Calculated properties

Formula & Symmetry & Functional & Remark & Result \\
\hline
CsRb₂InBr₃Cl & Pm & DFT (PBEsol) & doubtful & directionally averaged hole effective mass (harmonic mean) 2.080 m₀ \\
Cd₂YAsO₆ & R3 & DFT (r2SCAN) & - & directionally averaged hole effective mass (harmonic mean) 2.797 m₀ \\
W3MoS4O4 & Pm & HSE06+D3(BJ) & - & directionally averaged hole effective mass (harmonic mean) 0.467 m₀; G_VRH 61.83 GPa; isotropic Young's modulus in the Voigt–Reuss–Hill (VRH) scheme 153.4 GPa; max. Γ phonon freq. (computed cell) 669.1 1/cm; formation energy referenced to the Pmm2 phases of W₃MoS₈ and W₃MoO₈ 59.94 meV atom⁻¹; VRH Poisson's ratio 0.241 \\
ordered Ba₀.₅Ca₀.₅Y₂O₄ & F-43m & DFT (r2SCAN) & - & directionally averaged hole effective mass (harmonic mean) 1.810 m₀; max. Γ phonon freq. (computed cell) 580.5 1/cm; formation energy referenced to the Fd-3m phases of BaY₂O₄ and CaY₂O₄ 10.83 meV atom⁻¹ \\
ordered CdSiP₀.₅As₁.₅ & C2 & DFT (r2SCAN) & - & directionally averaged hole effective mass (harmonic mean) 0.195 m₀ \\
KNaMgSiS₄ & I222 & r2SCAN+D3(BJ)-ATM & - & directionally averaged hole effective mass (harmonic mean) 1.201 m₀; max. Γ phonon freq. (computed cell) 520.9 1/cm \\
Fr₂K₃I₂Br₃ & C2/m & DFT (PBEsol) & - & directionally averaged hole effective mass (harmonic mean) 1.400 m₀; G_VRH 5.34 GPa; isotropic Young's modulus in the Voigt–Reuss–Hill (VRH) scheme 13.83 GPa; VRH Poisson's ratio 0.295; longitudinal sound speed in the polycrystalline material 2.158 km/s \\
NaInGeO₄ & I-4 & DFT (PBEsol) & doubtful & directionally averaged hole effective mass (harmonic mean) 6.059 m₀ \\